compound	symmetry	theory	E_form [eV atom⁻¹]
Cu3VSe4	P-43m	r2SCAN	-0.58
Co1 Ru2 Sc2 Si1	#63	PBEsol	-0.62
Hg1 Mg3 Se8 Sn2	#12	r2SCAN+rVV10	-0.81
Ta4W18SbP	P4mm	PBEsol	-0.05
strontium indium sulfide	#70	r2SCAN+rVV10	-1.30
O8 Se1 Si4	#1	r2SCAN	-2.77
Mg1 O4 Ti1 V1	#91	r2SCAN	-2.99
Cu2 S3 Si1	#44	r2SCAN	-0.54
B1 O4 V1	#82	r2SCAN+rVV10	-2.50
K6 Mo2 O9	#164	r2SCAN	-2.09
Cu3 Li1 O6 Zr2	#193	r2SCAN	-2.28
Ni7 Si8 Ta33	#97	r2SCAN	-0.38
Ta3Ir4Al2Sb3	Fmm2	r2SCAN+rVV10	-0.64
Sn1 Te20 Zn19	#82	r2SCAN+rVV10	-0.48
Mg4ThN4	I4/m	r2SCAN	-1.09
Ca1 Cd2 Zn3	#65	r2SCAN	-0.21
Cs4 Cu2 Ga2 Li4 S3 Se5	#5	r2SCAN	-1.19
Cs1 Ge6 Nb24 Te24	#83	r2SCAN+rVV10	-0.61
Mo2 N10 Rb1 Ta7	#187	PBEsol	-1.08
In3Ti8O4Te8	P4/mmm	r2SCAN	-1.41
Al14 Sb17	#160	r2SCAN+rVV10	-0.18
NaBiTe2	R-3m	r2SCAN+rVV10	-0.64
Sc5 Se2 Te6	#12	PBEsol	-1.25
gallium monoxide	#187	rev-vdW-DF2	-1.52